Within DFT-PBEsol, ordered Sc₀.₅In₀.₅N in P3m1 (remark: doubtful) is found to have a hole effective mass mh* harmonically averaged over directions of 0.561 m_e.
Within LAK, ZnSn₃O₄ in Pmm2 is found to have a hole effective mass mh* harmonically averaged over directions of 0.510 m_e.
ordered Al₀.₅Ga₀.₅As₀.₇₅Sb₀.₂₅ in Pmm2 was studied in rSCAN (remark: doubtful), where its hole effective mass mh* harmonically averaged over directions equals 0.177 m_e.
Al₅GaPSb₂As₃ in Pm was studied in DFT-PBE, where its hole effective mass mh* harmonically averaged over directions equals 0.181 m_e and its energy relative to the composition-weighted average of GaAl₅PAs₅ and GaAl₅PSb₅ in their Pm forms equals 25.75 meV atom⁻¹.
Within mBJ, GaMg₂AgS₄ in Pmn2₁ is found to have a hole effective mass mh* harmonically averaged over directions of 2.086 m_e.
SnPb₂S₂Se in P3m1 was studied in DFT (r2SCAN) (remark: doubtful), where its hole effective mass mh* harmonically averaged over directions equals 0.112 m_e.
Within DFT-PBE, an isolated sheet of Sn₂HfSe₆ in C2/m (2-layer-thick film) is found to have a hole effective mass mh* harmonically averaged over directions of 0.272 m_e.
Within DFT (LDA), a sheet of ScBiSSeTe (remark: doubtful) is found to have a hole effective mass mh* harmonically averaged over directions of 0.276 m_e.
Within DFT-PBE, Ga₃AlIn₂N₆ in Cm is found to have a hole effective mass mh* harmonically averaged over directions of 0.354 m_e and an energy relative to the composition-weighted average of InGa₂N₃ and InAl₂N₃ in their Cm forms of 0.121 meV atom⁻¹.
Within DFT-PBEsol, ordered In₀.₅Ga₀.₅ScO₃ in R3 (remark: doubtful) is found to have a hole effective mass mh* harmonically averaged over directions of 1.767 m_e.
Al₄GaScIn₂O₁₂ in P1 was studied in DFT (LDA) (remark: doubtful), where its hole effective mass mh* harmonically averaged over directions equals 4.149 m_e.
ordered W₀.₇₅Mo₀.₂₅O₂ in Imm2 was studied in DFT (LDA), where its hole effective mass mh* harmonically averaged over directions equals 0.456 m_e.
GeC2Si3N8 in Pm was studied in DFT (r2SCAN), where its hole effective mass mh* harmonically averaged over directions equals 1.038 m_e.
Within revTPSS, an isolated sheet of ordered As₂Se₁.₅S₁.₅ is found to have a hole effective mass mh* harmonically averaged over directions of 0.513 m_e.
Within DFT-PBEsol, SnZrHf₂O₈ in Immm is found to have a hole effective mass mh* harmonically averaged over directions of 1.888 m_e and an energy relative to the composition-weighted average of HfSnO₄ and HfZrO₄ in their Cmmm forms of 16.07 meV atom⁻¹.
Within DFT (LDA), 3R-MoSSe in R3m is found to have a hole effective mass mh* harmonically averaged over directions of 0.760 m_e.